Simulation summary

| formula | space group | case | functional | remark | surface energy σ [J m-2] |
|---|---|---|---|---|---|
| (311) C15 Laves phase Pd2Ba surface | Fd-3m | - | r²SCAN+rVV10 | - | 1.16 |
| (100) SiTeS surface | P2_1/c | - | r²SCAN+rVV10 | - | 0.11 |
| (100) ordered ZnSe0.5S0.5 surface | P-4m2 | - | r2SCAN meta-GGA | - | 0.47 |
| (110) Cu3GeS4 surface | I-42m | - | r²SCAN+rVV10 | - | 0.75 |
| LiPd2Ga | P4/mmm | (101) surface | r2SCAN meta-GGA | - | 1.37 |
| (10-11) Ni7Fe3Gd2 surface | R3m | - | r2SCAN meta-GGA | - | 1.80 |
| (10-16) Ti4GeB4N surface | P6_3/mmc | - | r2SCAN meta-GGA | - | 2.45 |
| (100) ordered AlSb0.25As0.75 surface | P-43m | - | r²SCAN+rVV10 | - | 1.20 |
| (0001) Ta7Ca6N14 surface | R-3 | - | DFT (PBEsol) | - | 1.41 |
| (201) Mo4C3 surface | C2/m | - | DFT-LDA | - | 2.31 |
| BeCl2 | Pa-3 | (111) surface | r2SCAN meta-GGA | - | 0.31 |
| (110) AlSc3B surface | Pm-3m | - | r2SCAN meta-GGA | - | 1.52 |
| CuMnS2 | I-42d | (102) surface | r2SCAN meta-GGA | - | 0.59 |
| (203) Au2Na4O surface | P4/nmm | - | r2SCAN meta-GGA | - | 0.41 |
| (101) InMn2AgSe4 surface | I-4 | - | r²SCAN+rVV10 | may be polar | 0.66 |
| (NO)(BF4) (nitrosonium tetrafluoroborate) | P2_12_12_1 | (012) facet | r²SCAN+rVV10 | - | 0.30 |
| NaGaSnN2 | P63mc | (10-11) surface | r2SCAN meta-GGA | may be polar | 1.41 |
| (010) patronite vanadium tetrasulfide surface | - | - | r²SCAN+rVV10 | - | 0.16 |
| (001) ordered In0.5Ga0.5S surface | Pnma | - | r²SCAN+rVV10 | - | 0.58 |
| Sn3Te2Se | Cm | (11-2) surface | r²SCAN+rVV10 | - | 0.33 |
| (20-1) BiCu3La3Sb3 surface | C2 | - | r2SCAN meta-GGA | - | 0.99 |
| (213) Na4LiC2N7 surface | I4/mmm | - | r2SCAN meta-GGA | - | 0.58 |
| (101) CuMgAs surface | I-4c2 | - | r2SCAN meta-GGA | may be polar | 0.93 |
| (110) Au6Y2Ca surface | I4/mmm | - | r2SCAN meta-GGA | - | 0.87 |
| (30-1) HfGe4S6 surface | P-1 | - | r²SCAN+rVV10 | - | 0.25 |
| RbTaN2 | I-42d | (301) surface | r2SCAN meta-GGA | may be polar | 1.66 |
| (01-12) W4V surface | R-3m | - | r2SCAN meta-GGA | - | 3.75 |
| BeSiB2P4 | I-4 | (112) surface | r2SCAN meta-GGA | may be polar | 1.72 |
| LiAlSi | Cmmm | (001) surface | r2SCAN meta-GGA | - | 0.04 |
| (10-14) MgSr2TeO6 surface | R-3 | - | r2SCAN meta-GGA | - | 1.36 |
| (101) VTiMg3N5 surface | P2_1 | - | r2SCAN meta-GGA | - | 1.62 |
| LaMg3 | Fm-3m | (321) surface | r2SCAN meta-GGA | perhaps lowered by a distortion | 0.96 |